| compound | symmetry | theory | remark | magnetic moment [μB/atom] |
|---|---|---|---|---|
| Al$_{2}$CoMn | I4/mmm | r²SCAN | - | 0.00 |
| BN$_{5}$Zr$_{3}$ | P2$_{1}$/c | r²SCAN | - | 0.00 |
| Cl$_{6}$Cs$_{2}$CuGa | Fm-3m | HSEsol | - | 0.00 |
| As$_{2}$Ca$_{3}$Fe$_{2}$La$_{2}$N$_{6}$Nb$_{2}$S | I4/mmm | r²SCAN | - | 0.00 |
| BeCs$_{2}$MoO$_{4}$ | I-4 | r²SCAN | the magnetic order is undecided | 0.25 |
| Mg$_{3}$N$_{2}$Se$_{2}$V | P2$_{1}$/c | r²SCAN+rVV10 | - | 0.00 |
| Cr$_{6}$SbSe$_{5}$ | P-62m | r²SCAN+rVV10 | - | 1.92 |
| Fe$_{17}$O$_{24}$ | Cm | r²SCAN+U | - | 0.78 |
| CoFeSiTi$_{2}$ | P4/nmm | r²SCAN | - | 0.06 |
| CaFe$_{8}$In$_{4}$O$_{24}$V$_{2}$ | C2 | r²SCAN+U | - | 0.00 |
| CsFMoO$_{3}$ | P4bm | r²SCAN+rVV10 | - | 0.00 |
| HfNi$_{2}$O$_{5}$ | P1 | r²SCAN+U | - | 0.25 |
| Co3F10 | P1 | r²SCAN+U | the magnetic order is undecided | 0.08 |
| CuMgMnGaO4 | I-4 | r²SCAN+U | the magnetic order is undecided | 0.00 |
| Bi$_{2}$O$_{7}$W | Fmm2 | r²SCAN+rVV10 | - | 0.00 |
| MnO$_{2}$Zn | I-42m | r²SCAN+U | - | 0.00 |
| GeO$_{3}$Pt | Pnma | r²SCAN | - | 0.00 |
| BiFe | P-1 | r²SCAN+rVV10 | the magnetic order is undecided | 1.33 |
| Ca2PN3 | Cmce | r²SCAN | - | 0.00 |
| calcium selenate (CaSeO$_{4}$) | Imma | r²SCAN | - | 0.00 |
| GaMn$_{3}$NbZr | P-3m1 | r²SCAN | - | 0.00 |
| KMn$_{2}$P$_{3}$Zn$_{2}$ | R-3m | r²SCAN | - | 0.00 |
| MoMnCo2B2 | P21/m | r²SCAN | - | 0.00 |
| CoCuNa$_{2}$Se$_{2}$ | Pmma | r²SCAN | - | 0.00 |
| indium sesquitelluride (In$_{2}$Te$_{3}$) | Imm2 | r²SCAN+rVV10 | - | 0.00 |
| O$_{5}$Sc$_{6}$ | Cmmm | r²SCAN | - | 0.00 |
| NiO$_{6}$SiW | P312 | r²SCAN+U | - | 0.00 |
| Bi$_{2}$SbTe$_{5}$ | R3m | r²SCAN+rVV10 | - | 0.00 |
| CoHf$_{2}$P$_{4}$Sr | P3m1 | r²SCAN | the magnetic order is undecided | 0.06 |
| ErMo$_{3}$ | R-3m | r²SCAN | 4f moments left out | 0.00 |
| C$_{2}$In$_{3}$ | P4/mmm | r²SCAN | - | 0.00 |
| Ag$_{4}$Bi$_{2}$Mg | C2/m | r²SCAN+rVV10 | - | 0.00 |